Calculated properties

Q: What does OFR2 give for a neutral interstitial C atom (C$_{i}$) in Ti$_2$ZnAl [#123] (supercell size: 32 atoms) (remark: doubtful: the average over energy may be far from the value at the Fermi level itself, and can even change the other way)?
A: The electronic density of states near the Fermi level (within about 0.4 eV) is 0.843 states/eV per atom.

Task: estimate the PBEsol result for a neutral Ca antisite on the Ga site (Ca$_{Ga}$) in Ca$_2$Cu$_3$Ga [#194] (supercell size: 36 atoms).
Answer: electronic density of states near the Fermi level (within about 0.4 eV) 0.504 states/eV per atom

Task: estimate the PBEsol result for a Ni atom occupying a Cu lattice site (Ni$_{Cu}$) in NbRh$_2$Cu [#123] (1/8 substitution).
Answer: electronic density of states near the Fermi level (within about 0.4 eV) 0.326 states/eV per atom

Q: What does LAK give for B2 nickel monoaluminide [#221]?
A: The electronic density of states near the Fermi level (within about 0.4 eV) is 0.459 states/eV per atom.

Q: What does mBEEF give for SrPt$_2$As$_2$(001) [#14] (film thickness 13.3 Å)?
A: The electronic density of states near the Fermi level (within about 0.4 eV) is 0.440 states/eV per atom.

Q: What does r2SCAN+rVV10 give for a neutral Te antisite on the Se site (Te$_{Se}$) (site 2 of 3) in TaWSe$_3$Te [#44] (supercell size: 24 atoms)?
A: The electronic density of states near the Fermi level (within about 0.4 eV) is 0.447 states/eV per atom.

Task: estimate the HSE06 result for Mg$_3$Ga [#63].
Answer: electronic density of states near the Fermi level (within about 0.4 eV) 0.259 states/eV per atom

Task: estimate the PBEsol result for a Ni atom occupying a Pt lattice site (Ni$_{Pt}$) in PtAl$_8$ [#139] (1/8 substitution).
Answer: electronic density of states near the Fermi level (within about 0.4 eV) 0.392 states/eV per atom

Q: What does HISS give for a Sc atom occupying a Hf lattice site (Sc$_{Hf}$) in Hf$_3$Zr$_3$CoSb$_2$ [#189] (16.7% Sc substitution)?
A: The electronic density of states near the Fermi level (within about 0.4 eV) is 0.518 states/eV per atom.

Task: estimate the vdW-DF-C09 result for SrCu$_2$AsSb [#129].
Answer: electronic density of states near the Fermi level (within about 0.4 eV) 0.349 states/eV per atom

Task: estimate the WC result for Ru substituting for Co in Fe6CoPt [Pmmm] (1 in 4).
Answer: electronic density of states near the Fermi level (within about 0.4 eV) 0.832 states/eV per atom, spin polarisation in the vicinity of the Fermi level -32.43 %, total spin moment per cell 72.25 μ_B and largest local magnetic moment (spin contribution) 2.799 μ_B

Task: estimate the MVS result for an In atom occupying a Ga lattice site (In$_{Ga}$) in YRhGa [#62] (1/8 substitution).
Answer: electronic density of states near the Fermi level (within about 0.4 eV) 0.550 states/eV per atom

Task: estimate the r2SCAN+D3(BJ) result for Hf$_2$TaSe$_3$Te$_3$ [#1].
Answer: electronic density of states near the Fermi level (within about 0.4 eV) 0.371 states/eV per atom

Task: estimate the r²SCAN result for Ba$_5$Sr$_4$Ca$_4$ [#2].
Answer: electronic density of states near the Fermi level (within about 0.4 eV) 1.343 states/eV per atom

Task: estimate the vdW-DF2 result for Ti$_6$CoNi$_5$ [#12].
Answer: electronic density of states near the Fermi level (within about 0.4 eV) 1.065 states/eV per atom

Task: estimate the r2SCAN+SOC result for a Ti atom occupying a Sc lattice site (Ti$_{Sc}$) (site 2 of 3) in Sc$_5$Ir$_3$ [#2] (1/20 substitution).
Answer: electronic density of states near the Fermi level (within about 0.4 eV) 0.684 states/eV per atom